Calculations on the reaction RhF6* → RhF5* + F* on Si-terminated MnP-type RhSi(011) (axes b < a < c) precovered with 12.6 Si per nm² (1.58 nm² cell) with r2SCAN+rVV10//rev-vdW-DF2 (remark: the same calculation in rev-vdW-DF2 missed its lab check on clean surfaces' barriers; the surface itself rearranges; the layer rearranges into a higher form than its reference, and a lower one may exist; the search may have missed a lower arrangement of the layer; no saddle was found on the path; the clean surface's value is doubtful; further bonds break past the saddle) yield a peak energy shift ΔE_peak vs. the clean surface (proposed path, gas-referenced energies) of -1.82 eV.